At the r2SCAN level, the (101) surface of Nd2C2S (C2/c) shows a specific surface energy of 0.75 J m-2.

According to r2SCAN+rVV10, the (114) surface of Si2BP (I-42d) (remark: may be polar) has a specific surface energy of 1.94 J m-2.

At the r2SCAN level, the (001) surface of SrGe2 (Pnma) shows a specific surface energy of 0.49 J m-2.

At the r2SCAN level, the (11-22) face of Ge3Mn5 (P63/mcm, no. 193) shows a specific surface energy of 1.20 J m-2.

According to r2SCAN, the (311) surface of CuCr2Se4 (Fd-3m) has a specific surface energy of 0.74 J m-2.

According to r2SCAN, the (21-31) face of CoO6Y3 (R-3, no. 148) (spin-restricted) (remark: may be polar) has a specific surface energy of 1.39 J m-2.

According to r2SCAN, the (11-23) face of FeNi2O6Sb (R3, no. 146) (remark: may be polar) has a specific surface energy of 1.24 J m-2.

At the r2SCAN+rVV10 level, the (210) face of BeCdSe2 (Pna21, no. 33) shows a specific surface energy of 0.52 J m-2.

At the r2SCAN level, the (110) surface of TlBa5I4 (I4/m) shows a specific surface energy of 0.22 J m-2.

According to r2SCAN+rVV10, the (10-14) face of ilmenite-type magnesium metagermanate has a specific surface energy of 1.59 J m-2.

According to r2SCAN, the (100) face of BeHo5S4 (I4/m, no. 87) has a specific surface energy of 1.05 J m-2.

According to r2SCAN, the (301) face of barium tritelluride (P-421m, no. 113) (remark: perhaps lowered by a distortion) has a specific surface energy of 0.35 J m-2.

According to r2SCAN, the (21-31) face of Ac6IrO12 (R-3, no. 148) has a specific surface energy of 0.72 J m-2.

According to r2SCAN, the (201) surface of Ag4Te5S (Pmmn) has a specific surface energy of 0.22 J m-2.

According to r2SCAN, the (01-12) surface of TiMnAs2 (P-3m1) has a specific surface energy of 1.01 J m-2.

According to r2SCAN, the (20-21) surface of NaSc2S3 (P63/mmc) has a specific surface energy of 0.76 J m-2.